Computed values

We ran harmonic transition-state theory on RPBE//rev-vdW-DF2 on the reaction Mo(NH)(CO)3* → Mo(CO)3* + NH* on Mo/N-terminated β-Mo2N(001) and found that its log10 of the forward rate constant in s⁻¹ (200 °C) is 6.9, its log10 of the forward rate constant in s⁻¹ (300 °C) is 8.0, its log10 of the forward rate constant in s⁻¹ (400 °C) is 8.8 and its log10 of the backward rate constant in s⁻¹ (300 °C, per site at unit coverages) is 12.0.
We ran harmonic transition-state theory on optB88-vdW//rev-vdW-DF2 on the surface reaction Si3H8_ads → SiH3SiH2_ads + SiH3_ads at the Co/Si-terminated (100) surface of CoSi (remark: the same calculation in rev-vdW-DF2 missed its lab check on barriers; an adsorbate has partly split; it probably has a faster way to split) and found that its log10 of the forward rate constant in s⁻¹ (200 °C) is 8.8, its log10 of the forward rate constant in s⁻¹ (300 °C) is 9.5 and its log10 of the forward rate constant in s⁻¹ (400 °C) is 10.0.
When the reaction Al(acac)Cl2* → AlCl2* + acac* on Al/Rh-terminated RhAl(110) (acac: acetylacetonate) is calculated with harmonic transition-state theory on RPBE//rev-vdW-DF2 (remark: DFT didn't follow the whole path; the reactant is unbound in this method, so this means little), the log10 of the forward rate constant in s⁻¹ (200 °C) is 7.3, the log10 of the forward rate constant in s⁻¹ (300 °C) is 8.9 and the log10 of the forward rate constant in s⁻¹ (400 °C) is 9.9.
We ran harmonic transition-state theory on rev-vdW-DF2 on the reaction cyclo[C(CCHO)CCHCHCH]* → cyclo[C(CCH)CCHCHCH]* + O* on Rh(211) (remark: this method missed its lab check on barriers) and found that its log10 of the forward rate constant in s⁻¹ (200 °C) is -0.4, its log10 of the forward rate constant in s⁻¹ (300 °C) is 2.0, its log10 of the forward rate constant in s⁻¹ (400 °C) is 3.7 and its log10 of the backward rate constant in s⁻¹ (300 °C, per site at unit coverages) is -0.4.
We ran harmonic transition-state theory on rev-vdW-DF2 on the elementary step *CNH → *CN + *H on the Ni/Si-terminated (010) facet of NiSi in the cell setting with b < a < c (remark: this method missed its lab check on barriers) and found that its log10 of the forward rate constant in s⁻¹ (200 °C) is 5.5, its log10 of the forward rate constant in s⁻¹ (300 °C) is 6.9, its log10 of the forward rate constant in s⁻¹ (400 °C) is 7.8 and its log10 of the backward rate constant in s⁻¹ (300 °C, per site at unit coverages) is 4.4.
When C2H5* → CH3* + CH2* on the N-terminated ε-TaN(10-11) surface is calculated with harmonic transition-state theory on optB88-vdW//rev-vdW-DF2 (remark: the same calculation in rev-vdW-DF2 missed its lab check on barriers), the log10 of the forward rate constant in s⁻¹ (200 °C) is 1.6, the log10 of the forward rate constant in s⁻¹ (300 °C) is 3.7, the log10 of the forward rate constant in s⁻¹ (400 °C) is 5.3 and the log10 of the backward rate constant in s⁻¹ (300 °C, per site at unit coverages) is -2.7.
We ran harmonic transition-state theory on optB88-vdW//rev-vdW-DF2 on the reaction Mo(C6H6)2* + O* → Mo(C6H6)* + cyclo[CH(O)CHCHCHCHCH]* on Mo(110) precovered with 9.1 O per nm² (1.75 nm² surface supercell) (remark: the same calculation in rev-vdW-DF2 missed its lab check on clean surfaces' barriers; the barrier may be far too high, as the path may not begin at the reactant's lowest pose; a lower path, on which other bonds change too, may exist; DFT didn't follow the whole path; may be too fast, as any rise to the separated fragments isn't counted) and found that its log10 of the forward rate constant in s⁻¹ (200 °C, per site at unit coverages) is -3.5, its log10 of the forward rate constant in s⁻¹ (300 °C, per site at unit coverages) is -0.7 and its log10 of the forward rate constant in s⁻¹ (400 °C, per site at unit coverages) is 1.2.
When Ti(NH)Br2* + H* -> Ti(NH)Br* + HBr* on N/Ti-terminated TiN (100) is calculated with harmonic transition-state theory on RPBE//rev-vdW-DF2 (remark: freeing the products takes more than this barrier; only an estimate, as no saddle converged; a reactant or product has no intact minimum), the log10 of the forward rate constant in s⁻¹ (200 °C, per site at unit coverages) is -10.8, the log10 of the forward rate constant in s⁻¹ (300 °C, per site at unit coverages) is -6.6 and the log10 of the forward rate constant in s⁻¹ (400 °C, per site at unit coverages) is -3.6.
We ran harmonic transition-state theory on r²SCAN+rVV10//rev-vdW-DF2 on the reaction TiBr4* + SiCl3* → TiBr3* + SiBrCl3* on Si-terminated TiSi(210) (axes b < c < a) (remark: the same calculation in rev-vdW-DF2 missed its lab check on barriers; close to its periodic image, so may depend on the cell's size; a lower path, on which other bonds change too, may exist; the barrier may be too low, as DFT didn't follow the whole path) and found that its log10 of the forward rate constant in s⁻¹ (200 °C, per site at unit coverages) is -6.4, its log10 of the forward rate constant in s⁻¹ (300 °C, per site at unit coverages) is -3.2, its log10 of the forward rate constant in s⁻¹ (400 °C, per site at unit coverages) is -0.9 and its log10 of the backward rate constant in s⁻¹ (300 °C, per site at unit coverages) is 7.7.
We ran harmonic transition-state theory on RPBE//rev-vdW-DF2 on the decomposition of CH2NH2* into CH2NH* and H* over the Mo/Si-terminated (110) facet of MoSi2 in its tetragonal phase and found that its log10 of the forward rate constant in s⁻¹ (200 °C) is 0.0, its log10 of the forward rate constant in s⁻¹ (300 °C) is 2.1, its log10 of the forward rate constant in s⁻¹ (400 °C) is 3.7 and its log10 of the backward rate constant in s⁻¹ (300 °C, per site at unit coverages) is -0.2.
We ran harmonic transition-state theory on rev-vdW-DF2 on *NiCl2 → *NiCl + *Cl on NiSi2(111) (Si-terminated) (remark: this method missed its lab check on barriers; it probably has a faster way to split) and found that its log10 of the forward rate constant in s⁻¹ (200 °C) is 11.7, its log10 of the forward rate constant in s⁻¹ (300 °C) is 11.8, its log10 of the forward rate constant in s⁻¹ (400 °C) is 11.8, its log10 of the backward rate constant in s⁻¹ (300 °C, per site at unit coverages) is 4.2 and its log10 of the reaction probability per collision from the gas (300 °C) is 0.0.
We ran harmonic transition-state theory on r²SCAN+rVV10//rev-vdW-DF2 on CHNH2* → NH2* + CH* on Si-terminated C54-TiSi2(111) (remark: the same calculation in rev-vdW-DF2 missed its lab check on barriers) and found that its log10 of the forward rate constant in s⁻¹ (200 °C) is 2.0, its log10 of the forward rate constant in s⁻¹ (300 °C) is 3.9, its log10 of the forward rate constant in s⁻¹ (400 °C) is 5.3 and its log10 of the backward rate constant in s⁻¹ (300 °C, per site at unit coverages) is -5.4.
We ran harmonic transition-state theory on rev-vdW-DF2 on the reaction SiH* → H* + Si* on Sc/Si-terminated ScSi(010) (axes c < a < b) (remark: this method missed its lab check on barriers; the program warned about an electronic state) and found that its log10 of the forward rate constant in s⁻¹ (200 °C) is 9.0, its log10 of the forward rate constant in s⁻¹ (300 °C) is 9.7, its log10 of the forward rate constant in s⁻¹ (400 °C) is 10.2 and its log10 of the backward rate constant in s⁻¹ (300 °C, per site at unit coverages) is 8.2.
We ran harmonic transition-state theory on rev-vdW-DF2 on the bond scission of adsorbed AlCl3 that gives AlCl2* and Cl* on ruthenium (0001) (remark: this method missed its lab check on barriers; it probably has a faster way to split; no saddle, as the path falls straight to the products) and found that its log10 of the forward rate constant in s⁻¹ (200 °C) is 13.0, its log10 of the forward rate constant in s⁻¹ (300 °C) is 13.1, its log10 of the forward rate constant in s⁻¹ (400 °C) is 13.1, its log10 of the backward rate constant in s⁻¹ (300 °C, per site at unit coverages) is 9.7 and its log10 of the reaction probability per collision from the gas (300 °C) is 0.0.
We ran harmonic transition-state theory on rev-vdW-DF2 on CH3C(C)CH* dissociation to CH3CC* + CH* on Al3Ti(110)-Al (remark: this method missed its lab check on barriers) and found that its log10 of the forward rate constant in s⁻¹ (200 °C) is -1.8, its log10 of the forward rate constant in s⁻¹ (300 °C) is 0.7, its log10 of the forward rate constant in s⁻¹ (400 °C) is 2.5 and its log10 of the backward rate constant in s⁻¹ (300 °C, per site at unit coverages) is 5.4.
When the elementary step Al(CH3)3I* + TiI3* → Al(CH3)2I* + Ti(CH3)I3* on the Al-terminated (110) surface of γ-TiAl is calculated with harmonic transition-state theory on RPBE//rev-vdW-DF2 (remark: the saddle is only one stage's, and another may be higher; a lower minimum lies just before the saddle; DFT didn't follow the whole path; a reactant or product has no intact minimum), the log10 of the forward rate constant in s⁻¹ (200 °C, per site at unit coverages) is 7.3, the log10 of the forward rate constant in s⁻¹ (300 °C, per site at unit coverages) is 8.1 and the log10 of the forward rate constant in s⁻¹ (400 °C, per site at unit coverages) is 8.7.
When the reaction Co(tmeda)Cl2* + Al* → Co(tmeda)Cl* + AlCl* on Al/Co-terminated CoAl(110) (tmeda: tetramethylethylenediamine) is calculated with harmonic transition-state theory on rev-vdW-DF2 (remark: this method missed its lab check on barriers; the path may rise further; only an estimate, as no saddle converged; further bonds break past the saddle), the log10 of the forward rate constant in s⁻¹ (200 °C, per site at unit coverages) is 4.2, the log10 of the forward rate constant in s⁻¹ (300 °C, per site at unit coverages) is 5.5, the log10 of the forward rate constant in s⁻¹ (400 °C, per site at unit coverages) is 6.5 and the log10 of the backward rate constant in s⁻¹ (300 °C, per site at unit coverages) is -7.5.
We ran harmonic transition-state theory on r²SCAN+rVV10//rev-vdW-DF2 on the reaction CO* → C* + O* on Si-terminated Mo5Si3(110) (remark: the same calculation in rev-vdW-DF2 missed its lab check on barriers; the surface itself rearranges; a much lower path may exist) and found that its log10 of the forward rate constant in s⁻¹ (200 °C) is -9.9, its log10 of the forward rate constant in s⁻¹ (300 °C) is -6.1, its log10 of the forward rate constant in s⁻¹ (400 °C) is -3.5, its log10 of the backward rate constant in s⁻¹ (300 °C, per site at unit coverages) is -7.6 and its log10 of the reaction probability per collision from the gas (300 °C) is -7.3.
We ran harmonic transition-state theory on rev-vdW-DF2 on the bond scission of adsorbed CH3CH2C(O)CHCHCHCH that gives CH3CH2C(O)CCHCHCH* and H* on cobalt (0001) (remark: this method missed its lab check on barriers) and found that its log10 of the forward rate constant in s⁻¹ (200 °C) is 7.9, its log10 of the forward rate constant in s⁻¹ (300 °C) is 8.8, its log10 of the forward rate constant in s⁻¹ (400 °C) is 9.5 and its log10 of the backward rate constant in s⁻¹ (300 °C, per site at unit coverages) is 6.5.
We ran harmonic transition-state theory on rev-vdW-DF2 on the reaction Co(iPr-amd)2* → Co(CH3CH(CH3)NC(CH2)NCH(CH3)CH3)(iPr-amd)* + H* on Si-terminated CoSi2(111) precovered with 5.4 Cl per nm² (1.49 nm² cell, iPr-amd: N,N'-diisopropylacetamidinate) (remark: this method missed its lab check on clean surfaces' barriers; includes a transfer of charge that depends on the cell, and is probably overstated; may be too fast, as any rise to the separated fragments isn't counted) and found that its log10 of the forward rate constant in s⁻¹ (200 °C) is -1.6, its log10 of the forward rate constant in s⁻¹ (300 °C) is 0.7 and its log10 of the forward rate constant in s⁻¹ (400 °C) is 2.4.
When the reaction CH3CHCH2* → CH2CHCH2* + H* on Al-terminated θ-CuAl2(001) is calculated with harmonic transition-state theory on rev-vdW-DF2 (remark: this method missed its lab check on barriers), the log10 of the forward rate constant in s⁻¹ (200 °C) is 0.7, the log10 of the forward rate constant in s⁻¹ (300 °C) is 2.9, the log10 of the forward rate constant in s⁻¹ (400 °C) is 4.4, the log10 of the backward rate constant in s⁻¹ (300 °C, per site at unit coverages) is 4.4 and the log10 of the reaction probability per collision from the gas (300 °C) is -5.4.
When the dissociation of adsorbed Zn(N(CH3)2) into Zn* and N(CH3)2* on W(110) is calculated with harmonic transition-state theory on optB88-vdW//rev-vdW-DF2 (remark: the same calculation in rev-vdW-DF2 missed its lab check on barriers), the log10 of the forward rate constant in s⁻¹ (200 °C) is 12.6, the log10 of the forward rate constant in s⁻¹ (300 °C) is 12.7, the log10 of the forward rate constant in s⁻¹ (400 °C) is 12.8 and the log10 of the backward rate constant in s⁻¹ (300 °C, per site at unit coverages) is 8.5.
When the reaction CH* → C* + H* on Ir(111) is calculated with harmonic transition-state theory on rev-vdW-DF2 (remark: this method missed its lab check on barriers), the log10 of the forward rate constant in s⁻¹ (200 °C) is 2.6, the log10 of the forward rate constant in s⁻¹ (300 °C) is 4.5, the log10 of the forward rate constant in s⁻¹ (400 °C) is 5.8 and the log10 of the backward rate constant in s⁻¹ (300 °C, per site at unit coverages) is 7.6.
We ran harmonic transition-state theory on r²SCAN+rVV10//rev-vdW-DF2 on the reaction Al(N(CH3)2)(Cp)* → Al(Cp)* + N(CH3)2* on Al/Ir-terminated IrAl(110) (remark: the same calculation in rev-vdW-DF2 missed its lab check on barriers; the barrier may be far too high, as the path may not begin at the reactant's lowest pose) and found that its log10 of the forward rate constant in s⁻¹ (200 °C) is -1.8, its log10 of the forward rate constant in s⁻¹ (300 °C) is 0.9, its log10 of the forward rate constant in s⁻¹ (400 °C) is 2.8 and its log10 of the backward rate constant in s⁻¹ (300 °C, per site at unit coverages) is 5.3.
We ran harmonic transition-state theory on rev-vdW-DF2 on the reaction CH2C(C)CH2* → CH2CC* + CH2* on Al-terminated Al3Ta(110) (remark: this method missed its lab check on barriers) and found that its log10 of the forward rate constant in s⁻¹ (200 °C) is -1.4, its log10 of the forward rate constant in s⁻¹ (300 °C) is 1.2, its log10 of the forward rate constant in s⁻¹ (400 °C) is 3.0 and its log10 of the backward rate constant in s⁻¹ (300 °C, per site at unit coverages) is 4.7.
When *Al(N(CH3)2)2Cl → *Al(N(CH3)2)2 + *Cl on Al3Sc(111) (Al/Sc termination) is calculated with harmonic transition-state theory on RPBE//rev-vdW-DF2, the log10 of the forward rate constant in s⁻¹ (200 °C) is 10.4, the log10 of the forward rate constant in s⁻¹ (300 °C) is 11.0, the log10 of the forward rate constant in s⁻¹ (400 °C) is 11.5, the log10 of the backward rate constant in s⁻¹ (300 °C, per site at unit coverages) is 7.4 and the log10 of the reaction probability per collision from the gas (300 °C) is -3.9.
When the reaction HF* → F* + H* on Si-terminated IrSi(011) (axes b < a < c) is calculated with harmonic transition-state theory on RPBE//rev-vdW-DF2, the log10 of the forward rate constant in s⁻¹ (200 °C) is 9.2, the log10 of the forward rate constant in s⁻¹ (300 °C) is 9.6, the log10 of the forward rate constant in s⁻¹ (400 °C) is 9.9, the log10 of the backward rate constant in s⁻¹ (300 °C, per site at unit coverages) is -2.7 and the log10 of the reaction probability per collision from the gas (300 °C) is -3.5.
We ran harmonic transition-state theory on optB88-vdW//rev-vdW-DF2 on the reaction CH3CHCH2* → CH3CHCH* + H* on Si-terminated TaSi2(10-12) (remark: the same calculation in rev-vdW-DF2 missed its lab check on barriers) and found that its log10 of the forward rate constant in s⁻¹ (200 °C) is 6.3, its log10 of the forward rate constant in s⁻¹ (300 °C) is 7.5, its log10 of the forward rate constant in s⁻¹ (400 °C) is 8.4, its log10 of the backward rate constant in s⁻¹ (300 °C, per site at unit coverages) is 4.9 and its log10 of the reaction probability per collision from the gas (300 °C) is -2.2.
We ran harmonic transition-state theory on optB88-vdW//rev-vdW-DF2 on the surface reaction AlH(CH3)2_ads → AlH(CH3)_ads + CH3_ads at the Al/Ni-terminated (110) surface of NiAl (remark: the same calculation in rev-vdW-DF2 missed its lab check on barriers) and found that its log10 of the forward rate constant in s⁻¹ (200 °C) is 7.5, its log10 of the forward rate constant in s⁻¹ (300 °C) is 8.3, its log10 of the forward rate constant in s⁻¹ (400 °C) is 8.8, its log10 of the backward rate constant in s⁻¹ (300 °C, per site at unit coverages) is 12.2 and its log10 of the reaction probability per collision from the gas (300 °C) is 0.0.
When SiH4* + Cl* → SiH3* + HCl* on Si-terminated tetragonal WSi2(112) is calculated with harmonic transition-state theory on optB88-vdW//rev-vdW-DF2 (remark: the same calculation in rev-vdW-DF2 missed its lab check on barriers), the log10 of the forward rate constant in s⁻¹ (200 °C, per site at unit coverages) is -4.6, the log10 of the forward rate constant in s⁻¹ (300 °C, per site at unit coverages) is -1.8, the log10 of the forward rate constant in s⁻¹ (400 °C, per site at unit coverages) is 0.1 and the log10 of the backward rate constant in s⁻¹ (300 °C, per site at unit coverages) is 4.6.
When Al(CH3)Cl2* dissociation to AlCl2* + CH3* on RuAl(100)-Al is calculated with harmonic transition-state theory on optB88-vdW//rev-vdW-DF2 (remark: the same calculation in rev-vdW-DF2 missed its lab check on barriers), the log10 of the forward rate constant in s⁻¹ (200 °C) is 2.7, the log10 of the forward rate constant in s⁻¹ (300 °C) is 4.5, the log10 of the forward rate constant in s⁻¹ (400 °C) is 5.8, the log10 of the backward rate constant in s⁻¹ (300 °C, per site at unit coverages) is 9.6 and the log10 of the reaction probability per collision from the gas (300 °C) is 0.0.
When *CH3N → *CH2N + *H on Mo3Si(110) (Si-terminated) is calculated with harmonic transition-state theory on RPBE//rev-vdW-DF2, the log10 of the forward rate constant in s⁻¹ (200 °C) is 3.2, the log10 of the forward rate constant in s⁻¹ (300 °C) is 4.9, the log10 of the forward rate constant in s⁻¹ (400 °C) is 6.0 and the log10 of the backward rate constant in s⁻¹ (300 °C, per site at unit coverages) is 10.5.